DFT results

## Ag6CdIn (P4/mmm, no. 123)
GGA-PBEsol results
density of states within about 0.2 eV of the Fermi level: 0.293 states/eV per atom

## MgSc3Pt2 (P4/mmm, no. 123), using the MgSc3Ni2 cell parameters
GGA-PBEsol results
density of states within about 0.2 eV of the Fermi level: 0.880 states/eV per atom

## hexagonal W2N3, under an applied pressure of 4.5 GPa
rVV10 results
density of states within about 0.2 eV of the Fermi level: 0.394 states/eV per atom

## ordered PtGe0.5Si0.5 (Pmc21, no. 26)
WC results
density of states within about 0.2 eV of the Fermi level: 0.245 states/eV per atom

## Nb4Zn3 (P6/mmm)
SOGGA results
density of states within about 0.2 eV of the Fermi level: 0.530 states/eV per atom

## RuPt2AgCu4 (R-3m, no. 166), biaxially strained by +1.5% in the (11-20) plane
GGA-PBEsol results
density of states within about 0.2 eV of the Fermi level: 0.739 states/eV per atom
spin polarisation near the Fermi level: -24.37 %
largest spin moment on one atom: 1.339 μB
energy relative to the unstrained cell: 5.402 meV/atom
mean in-plane stress, positive in tension: 4.582 GPa

## Zr3O (R-3c, no. 167), [11-20] axis strained uniaxially by +2.25%
SCAN+rVV10 results
density of states within about 0.2 eV of the Fermi level: 0.413 states/eV per atom

## Ti4MnPd3 (P4/mmm)
r2SCAN+rVV10 results
density of states within about 0.2 eV of the Fermi level: 1.030 states/eV per atom

## Sc4RhCo2Hg (R-3m), -1.2% biaxial strain in the (0001) plane
r²SCAN results
density of states within about 0.2 eV of the Fermi level: 0.655 states/eV per atom
spin polarisation near the Fermi level: -10.77 %
largest spin moment on one atom: 1.579 μB

## ordered VS1.5Se0.5 (P3m1, no. 156), using the Cr2S3Se cell parameters
LDA (VWN) results
density of states within about 0.2 eV of the Fermi level: 0.970 states/eV per atom
largest spin moment on one atom: 0.000 μB

## W3Au (Pm-3n, no. 223), [111] axis strained uniaxially by +1.6%
r2SCAN+SOC results
remark: doubtful
density of states within about 0.2 eV of the Fermi level: 0.646 states/eV per atom

## La2AgAuSn4 (Amm2), on the lattice of La2AgAuGa4
SG4 results
density of states within about 0.2 eV of the Fermi level: 0.452 states/eV per atom

## Pt2MoS6 (C2/m, no. 12)
rVV10 results
density of states within about 0.2 eV of the Fermi level: 0.272 states/eV per atom
spin polarisation near the Fermi level: 68.94 %
largest spin moment on one atom: 1.279 μB

## cubic Mn3Ga (Fm-3m), +2% biaxial strain in the (111) plane
r2SCAN-L results
density of states within about 0.2 eV of the Fermi level: 0.632 states/eV per atom
mean Fermi velocity: 2.223 10⁵ m/s
largest spin moment on one atom: 3.170 μB
experiment: unstrained Mn3Ga (D0_22, I4/mmm): ordered moment 3.29 μB (for Mn, 2b site, total magnitude, tilted 21 deg from c-axis, neutron diffraction)

## TaRu (P4/mmm)
WC results
density of states within about 0.2 eV of the Fermi level: 1.007 states/eV per atom
mean Fermi velocity: 4.873 10⁵ m/s

## SnSbSe2 (P21/m)
MVS results
density of states within about 0.2 eV of the Fermi level: 0.185 states/eV per atom